| Compound | Case | Functional | Remark | Result |
|---|---|---|---|---|
| reaction cyclo[CH2CH2CHCHCH]* → CpH* + H* on Si-terminated C54-TiSi2(111) | - | rev-vdW-DF2 | not checked against measurements | reaction energy (each species adsorbed separately) 0.25 eV |
| the reaction (CH3)3CNH* → (CH3)3CN* + H* on Mo(111) | - | RPBE//rev-vdW-DF2 | not checked against measurements | reaction energy (each species adsorbed separately) 0.14 eV |
| a-Si$_3$N$_4$ with an areal density of 4.3 per nm² for NH$_2$ and 4.3 per nm² for NH | reaction N-H* + MoCl5 → N-MoCl4* + HCl at a full inhibitor layer of methanesulfonic acid (bound by MeSO3H + NH2* → CH3SO3* + NH3; 3.4 per nm²), in-plane cell area 1.16 nm² | rev-vdW-DF2//r2SCAN+rVV10 | not checked against measurements; its edge-sharing tetrahedra may be unusually reactive; one patch of a glass that a learned potential made; the slab has a lower form | reaction energy (from the separated reactants to the adsorbed products) -0.17 eV; reaction energy (from the separated reactants to the separated products) 0.17 eV |
| reaction W((CH3)3CN)2* → W(CH3C(CH2)(CH3)N)((CH3)3CN)* + H* on W(110) | - | optB88-vdW//rev-vdW-DF2 | this method puts whole depositions too far uphill; a ligand is bound by another atom than usual | reaction energy (each species adsorbed separately) -0.46 eV |
| dissociation of adsorbed H$_2$ into 2 adsorbed H atoms on Rh(111) at a H precoverage of 13.9 nm⁻² | slab cell with a surface area of 1.01 nm² | rev-vdW-DF2 | not checked against measurements | reaction energy (each species adsorbed separately) -0.75 eV |
| methylated amorphous SiO2 (a model of SiOCH), with 2.8 Si-CH3 and 1.4 OH per nm² | reaction Ru(PhEt)(Et-chd) → Ru(PhEt)* + Et-chd (Ru(PhEt)(Et-chd) = (1-ethyl-1,4-cyclohexadiene)(ethylbenzene)ruthenium) at a full inhibitor layer of butylphosphonic acid (bound by BuPO3H2 + OH* → PC4H10O3* + H2O; 0.7 per nm²), 1.45 nm² cell | rev-vdW-DF2//r2SCAN+rVV10 | not checked against measurements; one patch of a glass that a learned potential made; the slab may have a lower form | reaction energy (from the separated reactants to the separated products) 3.35 eV |
| CH$_2$CO* → CHCO* + H* on Ru(10$\bar{1}$1) | - | optB88-vdW//rev-vdW-DF2 | not checked against measurements | reaction energy (each species adsorbed separately) -0.07 eV |
| reaction Al(C2H5)(MeCp)* → Al(MeCp)* + C2H5* on Al/Sc-terminated Al3Sc(111) | - | r2SCAN+rVV10//rev-vdW-DF2 | this method puts whole depositions too far uphill | reaction energy (each species adsorbed separately) -0.35 eV |
| O-terminated TiN(111) with 1 ML O on the sites of the next N layer and H on 1/3 of the O atoms | reaction O-H* + Mo(MeCp)(CO)2(NO) → O-Mo(CO)2(NO)* + MeCpH (Mo(MeCp)(CO)2(NO) = dicarbonyl(methylcyclopentadienyl)(nitrosyl)molybdenum), in-plane cell area 0.93 nm² | RPBE//r2SCAN+rVV10 | not checked against measurements; the gaseous product is hardly bound there | reaction energy (from the separated reactants to the adsorbed products) 1.38 eV |
| *CH$_3$C(CH$_3$)N → *CH$_3$C(CH$_2$)N + *H on theta-CuAl$_2$(001) (Al-terminated) | - | RPBE//rev-vdW-DF2 | not checked against measurements | reaction energy (each species adsorbed separately) 0.19 eV |
| CH$_3$CC_ads → CH$_2$CC_ads + H_ads on silicon-terminated CoSi$_2$(111) | - | rev-vdW-DF2 | not checked against measurements | reaction energy (each species adsorbed separately) 0.46 eV |
| surface step Ru(CO)$_5$(ads) → Ru(CO)$_4$(ads) + CO(ads) on CsCl-structured RuSi(110) with mixed Ru/Si termination | - | RPBE//rev-vdW-DF2 | this method puts whole depositions too far uphill | reaction energy (each species adsorbed separately) -1.65 eV |
| CH$_3$OH_ads → CH$_3$O_ads + H_ads on silicon-terminated NiSi$_2$(111) | - | rev-vdW-DF2 | not checked against measurements | reaction energy (each species adsorbed separately) -1.12 eV |
| elementary step Ta(NH$_3$)Cl$_3$* → Ta(NH$_3$)Cl$_2$* + Cl* on the N-terminated (10$\bar{1}$1) surface of ε-phase TaN | - | rev-vdW-DF2 | this method puts whole depositions too far uphill | reaction energy (each species adsorbed separately) -0.50 eV |
| the reaction SiHCl* → SiCl* + H* on Mo/Si-terminated tetragonal MoSi2(110) | - | RPBE//rev-vdW-DF2 | not checked against measurements | reaction energy (each species adsorbed separately) 0.07 eV |
| bare Co(0001) slab | reaction [C6H5N]H* + MoO2Cl2 → [C6H5N]MoO2Cl* + HCl at a full inhibitor layer of aniline (bound by aniline → C6H6N* + ½ H2; 2.0 per nm²), in-plane cell area 1.47 nm² | rev-vdW-DF2//r2SCAN+rVV10 | not checked against measurements; the separated products may be too high | reaction energy (from the separated reactants to the separated products) -1.08 eV |
| SiCl$_3$N(CH$_3$)$_2$(ads) → N(CH$_3$)$_2$(ads) + SiCl$_3$(ads) on PtSi(011) with Si termination, axes b < a < c | - | optB88-vdW//rev-vdW-DF2 | not checked against measurements | reaction energy (each species adsorbed separately) -1.03 eV |
| SiClI_ads → SiCl_ads + I_ads on silicon-terminated TaSi$_2$(10$\bar{1}$2) | - | r2SCAN+rVV10//rev-vdW-DF2 | not checked against measurements; the surface itself rearranges | reaction energy (each species adsorbed separately) -1.03 eV |
| a-InGaZnO$_4$ slab with 6.9 surface OH per nm² | reaction [C4H9S]* + HfCl4 → Cl* + [C4H9S]HfCl3 at a full inhibitor layer of butanethiol (bound by BuSH + OH* → C4H9S* + H2O; 5.2 per nm²), in-plane cell area 1.16 nm² | HSE06-D3(BJ)//r2SCAN+rVV10 | not checked against measurements; one patch of a glass that a learned potential made; the separated products may be too high; the slab has a lower form | reaction energy (from the separated reactants to the separated products) 0.41 eV |
| C$_2$H$_5$* + O* → CH$_3$CH* + OH* on Ir(211) | - | optB88-vdW//rev-vdW-DF2 | not checked against measurements | reaction energy (each species adsorbed separately) -0.24 eV |
| SiOₓ glass (x = 1.75, simulated as Si$_{40}$O$_{70}$) | reaction Si-O + HF → Si-F + H-O of one molecule with one Si-O bond, one Si–O–Si linkage of 135° picked for low TS energy, reacting bond 1.65 Å, with 3 O and 1 Si on the attacked Si and 2 Si on the leaving O | PBE0-D3(BJ) on r2SCAN+rVV10 geometries | the same calculation in r2SCAN+rVV10 missed its lab check on reaction energies; the glass is a bond-switching model | reaction energy (from the free gas and the empty glass, negative if favourable) -0.74 eV |
| amorphous Si$_{44}$N$_{62}$H$_{26}$ (a model of SiN:H at 20 at.% H concentration) | reaction Si-N + H2S → Si-SH + H-N of one molecule with one Si-N bond, at one 1.79 Å bond picked for a low transition state, with the attacked Si bonded to 1 H and 3 N, and the leaving N to 1 H and 2 Si at angles of 119° and 126° to the bond | PBE0-D3(BJ) on r2SCAN+rVV10 geometries | the same calculation in r2SCAN+rVV10 missed its lab check on reaction energies; the glass is a bond-switching model; includes a lasting rearrangement of the glass | reaction energy (from the free gas and the empty glass, negative if favourable) -0.71 eV |
| borosilicate glass with four B to 15 Si (modelled as Si30B8O72) | reaction B-O + HF → B-F + H-O of one molecule with one B-O bond, mean over 3 typical bonds | PBE0-D3(BJ) on r2SCAN+rVV10 geometries | the same calculation in r2SCAN+rVV10 missed its lab check on reaction energies; the glass is a bond-switching model; at some sites the attacked bond doesn't fully break | reaction energy (from the free gas and the empty glass, negative if favourable) -0.18 eV |
| H–I bond cleavage in adsorbed HI, leaving H* and I*, on Mo$_3$Si(110) with Si termination | - | optB88-vdW//rev-vdW-DF2 | not checked against measurements | reaction energy (each species adsorbed separately) -0.95 eV |